First-principles data

MACE-MPA-0 (machine-learned potential) gives CuNi3 in Pm-3m, cubic an isotropic shear modulus μ (Hill approximation) of 81.42 GPa, a polycrystalline Young's modulus (Hill) of 212.4 GPa, a mixing enthalpy (reference states: Cu and Ni, both in space group Fm-3m) of 43.57 meV/atom, a Poisson's ratio from the Hill-averaged bulk and shear moduli of 0.304, an isotropic aggregate VP of 5.705 km/s and a transverse sound velocity vt of the polycrystalline aggregate of 3.026 km/s.

PET-OMat-S (machine-learned potential) predicts that AlGa3H12 in R-3m, rhombohedral has an isotropic shear modulus μ (Hill approximation) of 27.16 GPa, a polycrystalline Young's modulus (Hill) of 61.78 GPa, a largest normal-mode wavenumber at the simulation cell's Brillouin-zone center of 1725 cm^-1 and an enthalpy of mixing ΔH_mix from the Fd-3m end members AlH3 and GaH3 of 10.85 meV/atom.

PET-OMat-S (machine-learned potential) predicts that CoNiCu in P3m1, trigonal has an isotropic shear modulus μ (Hill approximation) of 75.50 GPa, a polycrystalline Young's modulus (Hill) of 198.3 GPa, an elastic stiffness coefficient c11 of 311.6 GPa, an elastic stiffness coefficient c12 of 129.0 GPa, an elastic stiffness coefficient c13 of 98.56 GPa and an elastic stiffness coefficient c33 of 319.5 GPa.

PET-OMat-S (machine-learned potential) predicts that Hf4Ti3IrSi8 in Pm, monoclinic has an isotropic shear modulus μ (Hill approximation) of 75.47 GPa, a polycrystalline Young's modulus (Hill) of 194.2 GPa, a Poisson's ratio from the Hill-averaged bulk and shear moduli of 0.286, an isotropic aggregate VP of 5.505 km/s, a transverse sound velocity vt of the polycrystalline aggregate of 3.011 km/s and a Debye temperature derived from elastic moduli of 397.6 K.

MACE-MPA-0 (machine-learned potential) predicts that HfTiC2 in P4/mmm, tetragonal has an isotropic shear modulus μ (Hill approximation) of 191.0 GPa, a polycrystalline Young's modulus (Hill) of 454.7 GPa, an elastic stiffness coefficient c11 of 498.3 GPa, an elastic stiffness coefficient c12 of 147.0 GPa, an elastic stiffness coefficient c13 of 94.39 GPa and an elastic stiffness coefficient c33 of 535.7 GPa.

EAM (force field) gives Fe3Co in Immm, orthorhombic an isotropic shear modulus μ (Hill approximation) of 75.09 GPa, a polycrystalline Young's modulus (Hill) of 197.9 GPa, a Poisson's ratio from the Hill-averaged bulk and shear moduli of 0.318, an isotropic aggregate VP of 5.872 km/s, a transverse sound velocity vt of the polycrystalline aggregate of 3.035 km/s and a Debye temperature derived from elastic moduli of 447.8 K.

PBE predicts that InGa3S6 in R3, rhombohedral has an isotropic shear modulus μ (Hill approximation) of 23.15 GPa, a polycrystalline Young's modulus (Hill) of 63.17 GPa, a largest normal-mode wavenumber at the simulation cell's Brillouin-zone center of 338.8 cm^-1, an enthalpy of mixing ΔH_mix from the R-3c end members In2S3 and Ga2S3 of 11.22 meV/atom, a Poisson's ratio from the Hill-averaged bulk and shear moduli of 0.365 and an isotropic aggregate VP of 5.002 km/s.

PBEsol predicts that ThSc3 in Pm-3m, cubic has an isotropic shear modulus μ (Hill approximation) of 31.82 GPa, a polycrystalline Young's modulus (Hill) of 80.32 GPa, a largest normal-mode wavenumber at the simulation cell's Brillouin-zone center of 190.1 cm^-1, a Poisson's ratio from the Hill-averaged bulk and shear moduli of 0.262, an isotropic aggregate VP of 4.045 km/s and a transverse sound velocity vt of the polycrystalline aggregate of 2.297 km/s.

MACE-MPA-0 (machine-learned potential) gives In3GaPAs2Sb in Pm, monoclinic an isotropic shear modulus μ (Hill approximation) of 22.69 GPa, a polycrystalline Young's modulus (Hill) of 59.52 GPa, a largest normal-mode wavenumber at the simulation cell's Brillouin-zone center of 313.2 cm^-1, an enthalpy of mixing ΔH_mix from the Pmm2 end members In4PAs2Sb and Ga4PAs2Sb of 7.812 meV/atom, a Poisson's ratio from the Hill-averaged bulk and shear moduli of 0.311 and an empirical Vickers hardness estimate of 3.427 GPa.

PBEsol gives SnSi2N4 in Pm an isotropic shear modulus μ (Hill approximation) of 72.83 GPa, a polycrystalline Young's modulus (Hill) of 187.2 GPa, a largest normal-mode wavenumber at the simulation cell's Brillouin-zone center of 983.9 cm^-1, a Poisson's ratio from the Hill-averaged bulk and shear moduli of 0.285, an empirical Vickers hardness estimate of 11.00 GPa and an isotropic aggregate VP of 7.295 km/s.

EAM (force field) gives ZrTaWMoAl12 in Pmm2 an isotropic shear modulus μ (Hill approximation) of 15.69 GPa, a polycrystalline Young's modulus (Hill) of 44.50 GPa, a largest normal-mode wavenumber at the simulation cell's Brillouin-zone center of 277.0 cm^-1, an enthalpy of mixing ΔH_mix from the Pmmm end members Ta2WMoAl12 and Zr2WMoAl12 of -4.446 meV/atom, a Poisson's ratio from the Hill-averaged bulk and shear moduli of 0.418 and an isotropic aggregate VP of 4.580 km/s.

PBE gives YSc2N3 in P-3m1, trigonal (remark: doubtful) an isotropic shear modulus μ (Hill approximation) of 135.6 GPa, a polycrystalline Young's modulus (Hill) of 325.4 GPa, an elastic stiffness coefficient c11 of 361.7 GPa, an elastic stiffness coefficient c12 of 93.11 GPa, an elastic stiffness coefficient c13 of 84.85 GPa and an elastic stiffness coefficient c33 of 379.3 GPa.